{"compound": "tetragonal MgScIr₄Ga₂", "space_group": "P4/mmm", "system": "neutral gallium antisite on the magnesium site (Ga_Mg), relative to the pure elements, supercell of 32 atoms", "method": "HSE", "remark": "doubtful: it includes the strain energy of another functional's geometry", "formation energy E_f [eV]": -0.4}
{"compound": "HfSiO4", "space_group": "I41/amd", "system": "Cd substituting for Si, 1 in 6", "method": "DSH", "theoretical gap between the highest occupied and lowest unoccupied levels [eV]": 4.157, "net spin magnetisation per cell [μB]": 2, "maximum spin magnetic moment on a single atom [μB]": 0.565}
{"compound": "trigonal TaNbCN", "space_group": "P3m1", "system": "lead-on-tantalum substitution (Pb_Ta) (next to 6 C), substitution level 1/12", "method": "HSE", "substitutional energy [eV]": 8.9}
{"compound": "orthorhombic La₂Cu₃MnGe₄", "space_group": "C222", "system": "antimony-on-germanium substitution (Sb_Ge) (site 1 of 3), substitution level 1/12", "method": "GGA-PBEsol", "substitutional energy [eV]": 0.4}